We ran PBEsol on r2SCAN geometries on La-for-W substitution in amorphous W2C (site average) (remark: not checked against measurements; a learned potential made the glass; some hops end in hardly any well; only 1 site gave a value; sites were chosen for an easy hop of the host's atom) and found that its vacancy exchange barrier with a neighboring W vacancy is 0.10 eV. We ran RPBE on r2SCAN geometries on Be-for-W substitution in amorphous WSi2 (site average) (remark: not checked against measurements; a learned potential made the glass; sites were chosen for an easy hop of the host's atom) and found that its vacancy exchange barrier with a neighboring W vacancy is 0.73 eV. When Pd-for-W substitution in amorphous W4N (site average) is calculated with r2SCAN (remark: not checked against measurements; a learned potential made the glass; sites were chosen for an easy hop of the host's atom), the vacancy exchange barrier with a neighboring W vacancy is 0.51 eV. When Y on W's site in amorphous W2C (mean over sites) is calculated with r2SCAN (remark: not checked against measurements; a learned potential made the glass; some hops end in hardly any well; sites were chosen for an easy hop of the host's atom), the vacancy exchange barrier with a neighboring W vacancy is 0.29 eV and the Q − Q_self for the vacancy hop, with W as the self-diffusing atom (barrier difference less binding) is -1.42 eV. We ran PBEsol on r2SCAN geometries on In-for-W substitution in amorphous W39Si23N38 (site average) (remark: not checked against measurements; a learned potential made the glass; only 2 sites gave a value; sites were chosen for an easy hop of the host's atom) and found that its vacancy exchange barrier with a neighboring W vacancy is 1.22 eV. When Ge-for-W substitution in amorphous W39Si23N38 (site average) is calculated with PBEsol on r2SCAN geometries (remark: not checked against measurements; a learned potential made the glass; other atoms move most in some hops; some hops don't start from their lowest state; some hops end in hardly any well; sites were chosen for an easy hop of the host's atom), the vacancy exchange barrier with a neighboring W vacancy is 0.59 eV.